First-principles data

[PBE] tetragonal ZrWO5 (I4mm), same cell size and shape as TiWO5: average nearest-neighbor distance = 1.820 Å, mean Zr-site bond distance (CN = 5) = 1.948 Å
[MACE-MPA-0 (machine-learned potential)] Ba2ZrRuO6 (Fm-3m): bulk modulus B = 162 GPa
[LDA] wurtzite SiGe (P63mc): shear modulus (VRH average) = 56.05 GPa, VRH Young's modulus = 138.1 GPa, energy per atom referenced to the P3m1 structure = 3.73 meV/atom, ν_VRH = 0.232, calculated Vickers hardness (empirical relation) = 8.464 GPa
[SevenNet-l3i5+D3(BJ) (machine-learned potential)] trigonal PbGeBr6 (P312), same cell size and shape as PbSnBr6 (remark: without LO-TO splitting): highest phonon wavenumber at q = 0 (without LO–TO splitting) = 216 1/cm
[PBE] hexagonal HfOs2 (P6_3/mmc): computed band-gap energy = 0.00 eV; vs experiment: band gap = 0 eV (C14, a metal, no gap)
[HSE06] GeBi2Se2Te2, 2D form (remark: doubtful: the step to a band edge, which was taken from another method's bands, may not hold here): EA = 4.82 eV
[optB88-vdW] trigonal CsRbTiF6 (P3m1) (remark: doubtful: it includes the strain energy of another functional's geometry): E_form = -3.48 eV/atom
[PBEsol] MnPtTe2 (Pmma): distance from manganese to the furthest atom in its first coordination sphere = 2.758 Å